{"compound": "InGaZnO₄ (amorphous, low density, 5.24 g/cm³)", "system": "O atom (of a hydroxyl; neighbours Zn at 2.12 Å (which has 4 O), In at 2.25 Å (5 O), In at 2.40 Å (6 O); H at 0.970 Å; 0.97 Å from the defect) at interstitial H (charge +1; as a hydroxyl; nearest metals In at 2.8 Å, Zn at 2.9 Å, In at 3.0 Å, Zn at 3.0 Å and In at 3.1 Å)", "method": "LAK on r²SCAN geometries", "remark": "such values missed their lab check; a learned potential made the glass; includes a lasting rearrangement of the glass", "nuclear quadrupole coupling constant C_Q of ¹⁷O [MHz]": -6.19, "EFG tensor asymmetry": 0.04}
{"compound": "amorphous multicomponent oxide with In, Ga and Zn cations in a mole ratio of 4:2:3", "system": "O atom (bonded to 3 In; 3.98 Å from the defect) at an O vacancy holding one H (charge +1; as H on metal; the missing O was bonded to 3 In; nearest metals In at 2.1 Å, In at 2.2 Å, In at 2.4 Å, In at 3.1 Å and In at 3.2 Å)", "method": "LAK on r²SCAN geometries", "remark": "such values missed their lab check; a learned potential made the glass", "nuclear quadrupole coupling constant C_Q of ¹⁷O [MHz]": 4.05}
{"compound": "amorphous In-Ga oxide (In:Ga = 1:1)", "system": "O atom (bonded to 2 In and 1 Ga at 1.86 to 2.14 Å), defect-free, quenched sample 1", "method": "LAK on r²SCAN geometries", "remark": "such values missed their lab check; a learned potential made the glass", "nuclear quadrupole coupling constant C_Q of ¹⁷O [MHz]": 4.60}
{"compound": "amorphous oxide of In and Ga in the atomic ratio 3:1", "system": "O atom (bonded to 3 In and 1 Ga; 2.75 Å from the defect) at an O vacancy (charge 0; the missing O was bonded to 2 In and 1 Ga; nearest metals Ga at 1.6 Å, In at 2.2 Å, In at 2.6 Å, Ga at 3.0 Å and In at 3.6 Å)", "method": "HSE06 on r²SCAN geometries", "remark": "such values missed their lab check; a learned potential made the glass; the sign means little, as η is near 1", "nuclear quadrupole coupling constant C_Q of ¹⁷O [MHz]": -2.57}
{"compound": "amorphous multicomponent oxide with In, Ga and Zn cations in a mole ratio of 1:1:4", "system": "O atom (bonded to 1 In and 3 Zn at 1.96 to 2.27 Å), defect-free, melt-quenched sample 3", "method": "r²SCAN with semicore states", "remark": "such values missed their lab check; a learned potential made the glass; the sign means little, as η is near 1", "nuclear quadrupole coupling constant C_Q of ¹⁷O [MHz]": -2.69}
{"compound": "amorphous multicomponent oxide with In, Ga and Zn cations in a mole ratio of 3:1:2", "system": "O atom (bonded to 1 Ga and 3 Zn at 1.92 to 2.02 Å), defect-free, melt-quenched sample 3", "method": "r²SCAN", "remark": "such values missed their lab check; a learned potential made the glass", "nuclear quadrupole coupling constant C_Q of ¹⁷O [MHz]": 0.74, "EFG tensor asymmetry": 0.39}
{"compound": "amorphous Ga2O3", "system": "O atom (bonded to 3 Ga; 3.84 Å from the defect) at an O vacancy (charge 0; the missing O was bonded to 3 Ga; nearest metals Ga at 1.5 Å, Ga at 1.7 Å, Ga at 2.2 Å, Ga at 3.3 Å and Ga at 3.5 Å)", "method": "HSE06 on r²SCAN geometries", "remark": "such values missed their lab check; a learned potential made the glass", "nuclear quadrupole coupling constant C_Q of ¹⁷O [MHz]": 5.56}
{"compound": "amorphous multicomponent oxide with In, Ga and Zn cations in a mole ratio of 1:1:2", "system": "O atom (bonded to 1 Ga and 3 Zn at 1.84 to 2.07 Å), defect-free, melt-quenched sample 3", "method": "r²SCAN", "remark": "such values missed their lab check; a learned potential made the glass; the sign means little, as η is near 1", "nuclear quadrupole coupling constant C_Q of ¹⁷O [MHz]": 1.88, "EFG tensor asymmetry": 0.94}